Calculated properties

Crystal & Symmetry & System & Theory & Remark & Result \\
\hline
KC2N5H4O6 & P1 & sheet, 2 layers & r2SCAN+D3(BJ) & - & calculated E_g (direct) 2.136 eV \\
TiPd2Sn & I4/mmm, no. 139 & (100) surface plane, 6.4 Å thick & r2SCAN+D3(BJ)-ATM & - & work function 4.4 eV \\
OsOF3 & Cmcm & - & HSE06+D3(BJ) & doubtful & DOS within ~0.2 eV of E_F 0.115 states/eV per atom \\
PdPtSi4 & Fdd2 & - & r2SCAN & - & mean nearest-neighbour (NN) distance of palladium for a coordination number of 8 2.552 Å \\
LiBrF4 & I-4, no. 82 & neutral Br_i defect, 48-atom supercell & r2SCAN & doubtful & calculated max. energy gap near E_F 1.142 eV \\
Ta4Re2MoIr & Pmmm, no. 47 & - & PBEsol & doubtful: the cell and its end members may not have kept one structure & mixing energy relative to Ta4Mo3Ir and Ta4Re3Ir in the Pmmm structure -17.06 meV per atom \\
Ba4SnF10 & I4/m, no. 87 & - & PBEsol & - & cell volume per atom 19 Å³/atom \\
Ni2PtF8 & C2/m, no. 12 & (100) surface plane, 9.2 Å thick & HSE06 & not the ground state & avg. NN distance r_NN 1.936 Å; film thickness measured between the outermost atomic centers 7.832 Å; smallest interatomic separation 1.879 Å \\
CsCuCdS2 & Cmme, no. 67 & - & r2SCAN & - & harmonic average of the effective mass of holes over crystal directions 1.490 m0; G_Hill 9.49 GPa; Young's modulus (Voigt–Reuss–Hill average) 25.02 GPa; Poisson's ratio ν_H in the Hill approximation 0.319; longitudinal wave velocity of the polycrystalline aggregate 2.803 km s⁻¹; v_t (polycrystal) 1.446 km s⁻¹ \\
M'-YTaO4 & P2/c, no. 13 & Ca_Ta defect, 1 out of 4 & PBEsol & - & substitution energy 8.0 eV \\
Ti3MoC3 & Cmcm, no. 63 & S_C defect (site 2 of 2), 1 out of 12 & r2SCAN+SOC & - & DOS within ~0.4 eV of E_F 0.376 states/eV per atom \\
PtPd2Te6 & P-3m1, no. 164 & Br_Te defect (site 2 of 3), 1 out of 24 & PBEsol & - & DOS within ~0.4 eV of E_F 0.454 states/eV per atom \\
Sr2YSbO6 & R-3, no. 148 & - & r2SCAN & - & cell volume per atom 14 Å³/atom \\
TiHf2S6 & P-31m, no. 162 & 2D sheet, layer count 1 & r2SCAN & doubtful: it includes the strain energy of another functional's geometry & formation energy from the elements -1.7 eV/atom \\
K5H3F2 & C2/m, no. 12 & (010) surface plane, 5.8 Å thick & PBEsol+D3 & doubtful & calculated E_g (direct) 3.003 eV \\
PbPtF6 & R-3m, no. 166 & - & HSE06 & - & cell volume per atom 14 Å³/atom \\
KCuTe & P63/mmc, no. 194 & (11-20) surface plane, 6.6 Å thick & r2SCAN & - & electron affinity 2.2 eV \\
alpha-SnF2 & C2/c, no. 15 & Ge_Sn defect (3-fold site), 6.25% Ge doping & PBEsol & - & calculated max. energy gap near E_F 3.091 eV; calculated HOMO-LUMO gap 3.091 eV \\
YScRhNi & F-43m, no. 216 & neutral Sc_Rh defect, 32-atom supercell & r2SCAN & - & mean outward displacement of first-shell atoms from the defect site 0.130 Å; greatest distance moved by any host atom 0.147 Å \\
Fe2Ir & Cmcm, no. 63 & (001) surface plane, 10.1 Å thick & HSE06 & not the ground state & DOS within ~0.2 eV of E_F 0.344 states/eV per atom; spin polarization ratio near the Fermi energy -23.05 %; maximum atom-resolved spin moment 3.323 Bohr magnetons \\
ilmenite-type NaMnCl3 & - & neutral V_Na defect, 30 atoms per supercell, pure elements as reference & PET-OMat-S (machine-learned potential) & - & formation enthalpy 3.1 eV \\
NiTeS2 & R-3m, no. 166 & - & r2SCAN & - & cell volume per atom 20 Å³/atom \\
Sr2Ni4Ga3Sn & C222, no. 21 & Hg_Ga defect (4-fold site), 1 out of 9 & PBEsol & - & length of lattice vector a 6.071 Å; b-axis length 6.105 Å; c-axis length 9.793 Å; ⟨d⟩ from the doped site to its 4 NNs 2.679 Å; atomic volume change ΔΩ/Ω_0 1.175 % \\
Al8C3N4 & R-3m, no. 166 & - & r2SCAN+D3(BJ) & - & DOS within ~0.4 eV of E_F 0.080 states/eV per atom \\